HSE06 on r²SCAN geometries gives an O atom (bonded to 1 In, 1 Ga and 1 Zn; 3.93 Å from the defect) at interstitial H (charge -1; as a hydroxyl; nearest metals Zn at 2.4 Å, Zn at 2.4 Å, Zn at 2.6 Å, Ga at 2.7 Å and Ga at 2.8 Å) in amorphous In-Ga-Zn oxide (In:Ga:Zn = 1:3:6) (remark: such values missed their lab check; a learned potential made the glass; metals trap two of the electrons, and in HSE06 such forms are almost never as stable as charge +1; includes a lasting rearrangement of the glass) a quadrupole coupling C_Q of ¹⁷O of 5.38 MHz.
r2SCAN meta-GGA predicts that an O atom (bonded to 4 In; 3.12 Å from the defect) at interstitial H (charge -1; as H on metal; nearest metals Ga at 1.8 Å, In at 2.0 Å, Ga at 2.9 Å, In at 2.9 Å and In at 3.0 Å) in glassy InGaZnO4 (remark: such values missed their lab check; a learned potential made the glass; usually not the lowest form at this charge) has a quadrupole coupling C_Q of ¹⁷O of -2.10 MHz and a field-gradient asymmetry η of 0.48.
LAK on r²SCAN geometries predicts that an O atom (bonded to 3 Ga; 3.52 Å from the defect) at an O vacancy (charge +2; the missing O was bonded to 2 Ga; nearest metals Ga at 2.4 Å, Ga at 2.7 Å, Ga at 3.0 Å, Ga at 3.3 Å and Ga at 3.5 Å) in glassy Ga2O3 (remark: such values missed their lab check; a learned potential made the glass) has a quadrupole coupling C_Q of ¹⁷O of 5.33 MHz.
r2SCAN meta-GGA predicts that an O atom (bonded to 2 In and 1 Ga; to 3 In and 1 Ga without the defect; 2.89 Å from the defect) at an O vacancy holding one H (charge -1; as H on metal; the missing O was bonded to 2 In and 1 Ga; nearest metals Ga at 1.9 Å, In at 2.2 Å, In at 2.5 Å, In at 3.5 Å and In at 3.7 Å) in In-Ga-Zn oxide (amorphous, 3:1:1 metal atomic ratio) (remark: such values missed their lab check; a learned potential made the glass; it may ionize in a larger cell; metals trap two of the electrons, and in HSE06 such forms are almost never as stable as charge +1) has a quadrupole coupling C_Q of ¹⁷O of 4.28 MHz and a field-gradient asymmetry η of 0.54.
LAK on r²SCAN geometries gives an O atom (bonded to 2 Ga and 1 Zn; 2.75 Å from the defect) at an O vacancy holding one H (charge -1; as H on metal; the missing O was bonded to 1 In, 1 Ga and 2 Zn; nearest metals Ga at 1.5 Å, Zn at 1.9 Å, Zn at 2.6 Å, In at 2.7 Å and Ga at 3.6 Å) in In-Ga-Zn oxide (amorphous, 1:3:2 metal atomic ratio) (remark: such values missed their lab check; a learned potential made the glass; it may ionize in a larger cell; metals trap two of the electrons, and in HSE06 such forms are almost never as stable as charge +1; the sign means little, as η is near 1) a quadrupole coupling C_Q of ¹⁷O of 4.09 MHz.
HSE06 on r²SCAN geometries predicts that an O atom (of a hydroxyl; neighbours Ga at 1.94 Å (which has 5 O), In at 2.18 Å (5 O); H at 0.965 Å; 0.96 Å from the defect) at interstitial H (charge -1; as a hydroxyl; nearest metals Ga at 2.4 Å, Ga at 2.7 Å, In at 2.7 Å, Ga at 2.9 Å and Ga at 3.6 Å) in a-InGaO (In:Ga = 1:5) (remark: such values missed their lab check; a learned potential made the glass; metals trap two of the electrons, and in HSE06 such forms are almost never as stable as charge +1; includes a lasting rearrangement of the glass) has a quadrupole coupling C_Q of ¹⁷O of -6.83 MHz and a field-gradient asymmetry η of 0.89.
LAK on r²SCAN geometries gives an O atom (bonded to 3 In and 1 Ga; 2.95 Å from the defect) at an O vacancy holding two H (charge +2; as one H on metal and a hydroxyl; the missing O was bonded to 4 In; nearest metals In at 2.0 Å, In at 2.3 Å, In at 2.4 Å, In at 2.7 Å and In at 3.6 Å) in In-Ga-Zn oxide (amorphous, 2:1:1 metal atomic ratio) (remark: such values missed their lab check; a learned potential made the glass) a quadrupole coupling C_Q of ¹⁷O of 2.60 MHz.
LAK on r²SCAN geometries predicts that an O atom (neighbours In at 2.04 Å (which has 5 O), In at 2.22 Å (5 O), In at 2.24 Å (6 O); 2.84 Å from the defect) at an O vacancy holding one H (charge -1; as H on metal; the missing O was bonded to 4 In; nearest metals In at 2.2 Å, In at 2.4 Å, In at 2.5 Å, In at 2.6 Å and In at 2.6 Å) in In-Ga-Zn oxide (amorphous, 10:1:1 metal atomic ratio) (remark: such values missed their lab check; a learned potential made the glass; it may ionize in a larger cell; metals trap two of the electrons, and in HSE06 such forms are almost never as stable as charge +1) has a quadrupole coupling C_Q of ¹⁷O of 4.19 MHz and a field-gradient asymmetry η of 0.56.
r2SCAN meta-GGA predicts that an O atom (of a hydroxyl; neighbours Ga at 2.00 Å (which has 6 O), In at 2.18 Å (6 O), In at 2.51 Å (6 O); H at 0.993 Å; 0.99 Å from the defect) at interstitial H (charge +1; as a hydroxyl; nearest metals Ga at 2.4 Å, In at 2.6 Å, In at 2.6 Å, In at 2.9 Å and Ga at 3.2 Å) in amorphous In-Ga-Zn oxide (In:Ga:Zn = 4:1:1) (remark: such values missed their lab check; a learned potential made the glass) has a quadrupole coupling C_Q of ¹⁷O of -4.65 MHz and a field-gradient asymmetry η of 0.06.
LAK on r²SCAN geometries gives an O atom (bonded to 2 In, 1 Ga and 1 Zn; 3.81 Å from the defect) at interstitial H (charge +1; as a hydroxyl; nearest metals Ga at 2.5 Å, In at 2.5 Å, In at 2.6 Å, Ga at 2.7 Å and In at 2.8 Å) in amorphous In-Ga-Zn oxide (In:Ga:Zn = 4:2:3) (remark: such values missed their lab check; a learned potential made the glass) a quadrupole coupling C_Q of ¹⁷O of 2.40 MHz.
HSE06 on r²SCAN geometries predicts that an O atom (bonded to 4 In; 3.00 Å from the defect) at interstitial H (charge -1; as H on metal; nearest metals In at 1.7 Å, In at 2.0 Å, In at 3.0 Å, In at 3.1 Å and In at 3.1 Å) in glassy In2O3 (remark: such values missed their lab check; a learned potential made the glass; usually not the lowest form at this charge; includes a lasting rearrangement of the glass) has a quadrupole coupling C_Q of ¹⁷O of -4.28 MHz.
LAK on r²SCAN geometries predicts that an O atom (bonded to 3 In and 1 Ga; 3.55 Å from the defect) at interstitial H (charge +1; as a hydroxyl; nearest metals Ga at 2.3 Å, Ga at 2.3 Å, Zn at 2.4 Å, Zn at 2.5 Å and In at 2.6 Å) in In-Ga-Zn oxide (amorphous, 2:2:1 metal atomic ratio) (remark: such values missed their lab check; a learned potential made the glass; includes a lasting rearrangement of the glass) has a quadrupole coupling C_Q of ¹⁷O of 2.53 MHz.